Computed values

r2SCAN ΔSCF on r2SCAN+rVV10 geometries predicts that a C atom (bonded to 3 F and C; one of 2 alike) of intact adsorbed hexafluoroacetylacetone (enol) on pristine (-111) facet of m-HfO2 (coverage 0.76 × 10¹⁴ cm⁻²) (remark: not checked against measurements; at best metastable, as a reacted form is lower) has a core-level C 1s binding-energy shift (relative to C bonded to 3 F and C in gaseous Hhfac, a mean over 2 such atoms) of -1.32 eV, an initial-state part of the C 1s shift (relative to C bonded to 3 F and C in gaseous Hhfac, a mean over 2 such atoms) of -0.15 eV and a final-state (screening) part of the C 1s shift (relative to C bonded to 3 F and C in gaseous Hhfac, a mean over 2 such atoms) of -1.17 eV. HSE06 ΔSCF on r2SCAN+rVV10 geometries predicts that a C atom (bonded to 3 H and C; one of 4 alike) of intact adsorbed Hf(OEt)4 on CH3-terminated amorphous SiO2 (4.1 Si-CH3 nm⁻²) (coverage 0.34 × 10¹⁴ cm⁻²) (remark: not checked against measurements; one small patch, and a learned potential made the glass) has a core-level C 1s binding-energy shift (relative to C bonded to 3 H and C in gaseous Hf(OEt)4) of -0.97 eV. HSE06 ΔSCF on r2SCAN+rVV10 geometries predicts that a C atom (bonded to 3 H and C) of intact adsorbed EtOH on hydroxylated α-Al2O3(0001), with 5.1 terminal OH and 5.1 bridging OH per nm² (coverage 0.73 per nm²) (remark: not checked against measurements; a bond of the surface opens) has a core-level C 1s binding-energy shift (relative to C bonded to 3 H and C in gaseous EtOH) of 0.67 eV.